First-principles data

rev-vdW-DF2 gives the transition state for diffusion of S into the Si-terminated C54-TiSi2(111) surface (axes a < b < c, 1.5 S atoms/nm², between its most stable site on the surface and that up to 2.15 Å deep) (remark: the clean surface is partly reconstructed; the saddle leads to a state with a displaced host atom) a S local-mode frequency, lower of two normal to the migration path, host frozen of 353 cm-1 and a higher of the two S vibrational frequencies perpendicular to the path (host atoms fixed) of 369 cm-1.